{"compound": "a-Al2O3 with F coverage of 7.2 nm⁻²", "system": "Al atom (bonded to 2 C, and to F of the surface) of intact adsorbed AlEt3, θ = 0.90 nm⁻²", "method": "HSE06 ΔSCF on r2SCAN+rVV10 geometries", "remark": "not checked against measurements; one small patch, and a learned potential made the glass; the surface is metastable, as it has a lower form; partly dissociated, with a bond stretched by over 18%; a bond of the surface opens", "shift in Al 2p3/2 binding energy from that of Al bonded to 3 C in triethylaluminium vapour [eV]": 1.53}
{"compound": "bare RuAl(110)", "system": "surface Al atom (bonded to 6 Ru and 2 Al, and to O of the adsorbate; 0.1 Å above the adsorbate-free surface's top heavy atom) beside intact adsorbed acetylacetone (enol), coverage 1.00 per nm²", "method": "r2SCAN ΔSCF on r2SCAN+rVV10 geometries", "remark": "its lab check passed, but had no case like this", "XPS chemical shift of Al 2p3/2 from the substrate component [eV]": 0.74, "Al 2p3/2 BE shift from the substrate line (initial-state part only) [eV]": 0.84, "Al 2p3/2 final-state shift vs. the substrate line [eV]": -0.10}